First-principles data

When rhombohedral C1 Si9 (R3m, No. 160) is calculated with PET-MAD-S 1.6 (machine-learned potential), the atomic volume is 18.1 Å³/atom.
We ran DFT-LDA on hexagonal dihafnium sulfide (Hf$_2$S) (P6$_3$/mmc, No. 194) and found that its calculated band gap E$_g$ is 0.00 eV.
We ran PBE+D3(BJ) on monoclinic ordered HfSe$_{0.75}$S$_{1.25}$ (Cm, No. 8) and found that its unit-cell parameter a is 12.63 Å, its unit-cell parameter b is 7.295 Å, its unit-cell edge length c is 5.924 Å, its crystal density is 6.762 g cm⁻³, its mean NN distance is 2.570 Å and its lattice parameter β (conventional cell) is 90.64 deg.
When hexagonal NaLi$_2$Sb (sodium lithium antimonide) (P6$_3$mc, No. 186) is calculated with GW (G0W0 from PBE), the calculated band gap E$_g$ is 1.42 eV.